First-principles data

In3CuLa (space group Fmm2) by r2SCAN => calculated band gap E_g 0.00 eV
PtRhW(100) slab (space group Imm2), 4.1 Å film by HSE06 (remark: doubtful) => work function φ 4.56 eV
ordered Ge0.4Si0.6C (space group Imm2), 2D slab, 1 layer by r2SCAN+rVV10 => electronic DOS in a window of about ±0.2 eV centered on the Fermi energy 0.113 states/eV per atom
inverse Heusler CoMn2Sb(110) slab, 4.2 Å film by HSE03 => magnetic moment 2.47 μB per atom
CuTi3 (space group Pm-3m), vanadium incorporated on the Ti sublattice, 1 in 24 by r2SCAN => electronic DOS in a window of about ±0.4 eV centered on the Fermi energy 1.364 states/eV per atom
ZrHfCGe (space group P-6m2), neutral Zr-on-Hf antisite (Zr_Hf), 32-atom cell by WC => electronic DOS in a window of about ±0.4 eV centered on the Fermi energy 0.362 states/eV per atom
CoRu4Mo(11-20) slab (space group P-6m2), 8.1 Å film by vdW-DF2 => magnetic moment 0.34 μB per atom
W2SeTe3 (space group Pm), sheet, 2 layers by rVV10 => cleavage energy 0.42 J m-2
Ga2V3TaC2(11-20) slab (space group P3m1), 7.4 Å film by r2SCAN+D3(BJ)-ATM => work function φ 3.77 eV
Zn5Mg2O7 (space group Cm), neutral O vacancy (V_O) (site 4 of 7), 28-atom cell, from the pure elements by MACE-MPA-0 (machine-learned potential) => formation energy 4.72 eV
α-MgCl2 (space group R-3m), sheet, 4 layers by r2SCAN+D3(BJ) => electron affinity 1.77 eV
Mn5Si3-type Y5Si3, Lu incorporated on the Y sublattice (Lu_Y) (15-fold site), 1 in 20 by r2SCAN => length of lattice vector a 8.443 angstrom, lattice parameter c 6.392 angstrom, mean distance between the dopant and its 15 nearest neighbours 3.492 angstrom, ΔV/V (per-atom volumes) -0.456 %
Hf2Ni2Sn (space group P42/mnm), (100) surface, 7.0 Å film by SevenNet-l3i5 (machine-learned potential) => specific surface energy 1.34 J m-2
Sn3S4Se2 (space group R3), 2D slab, 1 layer by MS-PBEl (remark: doubtful: it includes the strain energy of another functional's geometry) => E_f -0.35 eV per atom
Zn7S3TeSe3 (space group Cm) by PBEsol => volume 21.7 Å^3/atom
Al2GaAs3(010) slab (space group Cmc2_1), 10.4 Å film by HSE06 => specific surface energy 0.67 J m-2
La2Mg6Ge3 (space group P-62m) by r2SCAN+SOC (remark: doubtful: it includes the strain energy of another functional's geometry) => E_f -0.49 eV per atom
GaAgOS(110) slab (space group P2_1/c), 9.2 Å film by LDA => VBM depth below vacuum 6.04 eV
AgSn2Sb (space group R-3m), Bi substituting for Sn, 1 in 14 by r2SCAN => length of lattice vector a 4.237 angstrom, lattice parameter c 20.33 angstrom, mean distance between the dopant and its 6 nearest neighbours 3.055 angstrom, ΔV/V (per-atom volumes) 0.644 %
Ni3GeSe4 (space group Amm2) by PBEsol+DMFT => maximum long-time d-shell magnetic moment in the paramagnetic phase 0.333 Bohr magnetons, max. d-shell μ_inst 1.069 Bohr magnetons, mass enhancement m*/m 1.917
V3S4(110) slab (space group C2/m), 15.3 Å film by r2SCAN (remark: not the ground state; doubtful: it includes the strain energy of another functional's geometry) => specific surface energy 0.78 J m-2
Pb4MgS4Se(100) slab (space group Imm2), 4.1 Å film by PBEsol => VBM depth below vacuum 4.78 eV
CsTaP2O8 (space group C2/m) by mTASK => CBM effective mass 1.20 m_e
YCa3(001) slab (space group P4/nmm), 21.5 Å film by WC (remark: doubtful: it includes the strain energy of another functional's geometry) => specific surface energy 0.68 J m-2